Computed values

Calculations on vapor-phase SiF2 insertion into a bond of RhH(CO)4 producing Rh(SiHF2)(CO)4 with PW6B95-D3(BJ)//ωB97X-D3(BJ) (remark: the same calculation in ωB97M-V missed its lab check on transition metals' reaction enthalpies) yield a ΔH_r(T = 298 K) of -182.2 kJ mol⁻¹.

With PW6B95-D3(BJ)//ωB97X-D3(BJ), we obtain for the exchange reaction Ta(CH3O)2(CH3)3(g) + Al(CH3)3(g) → Ta(CH3O)(CH3)4(g) + Al(CH3O)(CH3)2(g) (remark: not checked against measurements) a ΔH_r(T = 298 K) of 63.0 kJ mol⁻¹.

With PBE0-D3(BJ)//ωB97X-D3(BJ), we obtain for the gas-phase ligand transfer Ti(CH3CH(CH3)O)4 + SiH2Cl2 -> Ti(CH3CH(CH3)O)3Cl + SiH2ClOCH(CH3)2 (remark: not checked against measurements) a ΔH_r(T = 298 K) of -43.1 kJ mol⁻¹.

With PBE0-D3(BJ)//ωB97X-D3(BJ), we obtain for the gas-phase ligand exchange Cu(hfac)(cod) + BH3 → CuH(cod) + BH2OC(CF3)(CHC(CF3)(O)) (cod: 1,5-cyclooctadiene, hfac: hexafluoroacetylacetonate) (remark: not checked against measurements) a ΔH_r(T = 298 K) of 24.9 kJ mol⁻¹.

Calculations on the exchange reaction RhHCl2(g) + AlH3(g) → RhH2Cl(g) + AlH2Cl(g) with CCSD(T)//ωB97X-D3(BJ) (remark: not checked against measurements; a large T1 diagnostic) yield a ΔH_r(T = 298 K) of -142.7 kJ mol⁻¹.

Calculations on the gas-phase proton-transfer reaction SiH2Br2 + H2 → SiH3Br + HBr with r2SCAN-D4//ωB97X-D3(BJ) yield a ΔH_r(T = 298 K) of 80.2 kJ mol⁻¹.

Calculations on the gas-phase reaction Ta(N(CH3)2)5 + SiH3OH → Ta(N(CH3)2)4(OSiH3) + HN(CH3)2 (second reactant: a molecular model of a lone silanol, in its smallest model; surface modeled: silica) with PW6B95-D3(BJ)//ωB97X-D3(BJ) (remark: not checked against measurements) yield a ΔH_r(T = 298 K) of -77.7 kJ mol⁻¹.

With r2SCAN-D4//ωB97X-D3(BJ), we obtain for Al(N(CH3)2)3(g) + Cl(g) → Al(CH3NCH2)(N(CH3)2)2(g) + HCl(g) a ΔH_r(T = 298 K) of -67.5 kJ mol⁻¹.

With PW6B95-D3(BJ)//ωB97X-D3(BJ), we obtain for the gas-phase proton-transfer reaction SiH2Cl2 + PH3 → PH2SiH2Cl + HCl a ΔH_r(T = 298 K) of 72.5 kJ mol⁻¹.

Calculations on the gas-phase protolysis B(CH3)2(OCH3) + CH3OH → B(CH3)(OCH3)2 + CH4 with CCSD(T)//ωB97X-D3(BJ) yield a ΔH_r(T = 298 K) of -136.9 kJ mol⁻¹.

With CCSD(T)//ωB97X-D3(BJ), we obtain for the gas-phase proton-transfer reaction TaBr5 + CH3SH → Ta(CH3S)Br4 + HBr (remark: the same calculation in ωB97M-V missed its lab check on transition metals' reaction enthalpies) a ΔH_r(T = 298 K) of 11.8 kJ mol⁻¹.

With PW6B95-D3(BJ)//ωB97X-D3(BJ), we obtain for the abstraction reaction TiBr4 + GeH3 → TiBr3 + GeH3Br in the gas phase (remark: the same calculation in ωB97M-V missed its lab check on transition metals' reaction enthalpies) a ΔH_r(T = 298 K) of -54.0 kJ mol⁻¹.

With CCSD(T)//ωB97X-D3(BJ), we obtain for vapor-phase GeH2 insertion into a bond of SnCl2 producing Sn(GeH2Cl)Cl (remark: the bond is only partly broken in the product) a ΔH_r(T = 298 K) of -141.1 kJ mol⁻¹.

Calculations on the gas-phase protonolysis of the hfac ligand of Rh(hfac)(CO)2 by HCl, forming RhCl(CO)2 and Hhfac (Hhfac: hexafluoroacetylacetone (enol), hfac: hexafluoroacetylacetonate) with PW6B95-D3(BJ)//ωB97X-D3(BJ) (remark: the same calculation in ωB97M-V missed its lab check on transition metals' reaction enthalpies) yield a ΔH_r(T = 298 K) of 81.8 kJ mol⁻¹.

With r2SCAN-D4//ωB97X-D3(BJ), we obtain for the exchange reaction Ti(C2H5)F3(g) + Zn(C2H5)2(g) → Ti(C2H5)2F2(g) + Zn(C2H5)F(g) (remark: not checked against measurements) a ΔH_r(T = 298 K) of 94.3 kJ mol⁻¹.

Calculations on the gas-phase protolysis Ru(Me-amd)2(CO)2 + (CH3)2NNH2 → Ru(CH3N(CH3)NH)(Me-amd)(CO)2 + HMe-amd (HMe-amd: N,N'-dimethylacetamidine, Me-amd: N,N'-dimethylacetamidinate) with PW6B95-D3(BJ)//ωB97X-D3(BJ) (remark: the same calculation in ωB97M-V missed its lab check on transition metals' reaction enthalpies) yield a ΔH_r(T = 298 K) of 50.0 kJ mol⁻¹.

Calculations on the exchange reaction Hf(CH3)I3(g) + Al(CH3)3(g) → Hf(CH3)2I2(g) + Al(CH3)2I(g) with r2SCAN-D4//ωB97X-D3(BJ) (remark: not checked against measurements) yield a ΔH_r(T = 298 K) of 20.4 kJ mol⁻¹.

Calculations on the exchange reaction SiH(CH2CH3)(CH3)2(g) + Zn(C2H5)2(g) → SiH(CH2CH3)2(CH3)(g) + Zn(C2H5)(CH3)(g) with ωB97M-V//ωB97X-D3(BJ) (remark: not checked against measurements) yield a ΔH_r(T = 298 K) of -10.7 kJ mol⁻¹, a reaction Gibbs energy Δ_rG at 100 °C and 1 bar of -10.4 kJ mol⁻¹, a reaction Gibbs energy Δ_rG at 200 °C and 1 bar of -10.3 kJ mol⁻¹, a reaction Gibbs energy Δ_rG at 300 °C and 1 bar of -10.1 kJ mol⁻¹ and a reaction Gibbs energy Δ_rG at 400 °C and 1 bar of -9.9 kJ mol⁻¹.

Calculations on the gas-phase reaction CH3CH2NCH2 → C2H5 + CH2N with PBE0-D3(BJ) yield a ΔH_r(T = 298 K) of 296.1 kJ mol⁻¹ and a ΔS_reaction (T = 298 K, P = 1 bar) of 182 J/(mol K).

Calculations on the gas-phase oxidative addition Ru(Me-amd)2(CO) + CH3CH2I → Ru(Me-amd)2(C2H5)I(CO) (Me-amd: N,N'-dimethylacetamidinate) with ωB97M-V//ωB97X-D3(BJ) (remark: this method missed its lab check on transition metals' reaction enthalpies; the path may end in a higher isomer of the product) yield a ΔH_r(T = 298 K) of -52.3 kJ mol⁻¹, a reaction Gibbs energy Δ_rG at 100 °C and 1 bar of 26.8 kJ mol⁻¹, a reaction Gibbs energy Δ_rG at 200 °C and 1 bar of 47.0 kJ mol⁻¹, a reaction Gibbs energy Δ_rG at 300 °C and 1 bar of 66.8 kJ mol⁻¹ and a reaction Gibbs energy Δ_rG at 400 °C and 1 bar of 86.2 kJ mol⁻¹.

With PW6B95-D3(BJ)//ωB97X-D3(BJ), we obtain for the gas-phase abstraction Ru(Me-amd)2(CO)2 + OH → Ru(CH3NC(CH3)NCH2)(Me-amd)(CO)2 + H2O (Me-amd: N,N'-dimethylacetamidinate) (remark: the same calculation in ωB97M-V missed its lab check on transition metals' reaction enthalpies) a ΔH_r(T = 298 K) of -141.7 kJ mol⁻¹.

Calculations on the gas-phase protolysis Al(CH3)2Cl + CH3CH(CH3)OH → Al(CH3CH(CH3)O)(CH3)Cl + CH4 with PBE0-D3(BJ)//ωB97X-D3(BJ) yield a ΔH_r(T = 298 K) of -134.6 kJ mol⁻¹.

Calculations on the gas-phase oxidative-addition pathway from PtCl2(CO)2 + H2S to PtH(SH)Cl2(CO)2 with ωB97M-V//ωB97X-D3(BJ) (remark: this method missed its lab check on transition metals' reaction enthalpies) yield a ΔH_r(T = 298 K) of 98.3 kJ mol⁻¹, a reaction Gibbs energy Δ_rG at 100 °C and 1 bar of 149.6 kJ mol⁻¹, a reaction Gibbs energy Δ_rG at 200 °C and 1 bar of 163.6 kJ mol⁻¹, a reaction Gibbs energy Δ_rG at 300 °C and 1 bar of 177.5 kJ mol⁻¹ and a reaction Gibbs energy Δ_rG at 400 °C and 1 bar of 191.2 kJ mol⁻¹.

With CCSD(T)//ωB97X-D3(BJ), we obtain for the formation of Mo(NH2NH)(OH)F4 from MoOF4 and N2H4 via gas-phase addition (remark: not checked against measurements) a ΔH_r(T = 298 K) of -6.6 kJ mol⁻¹.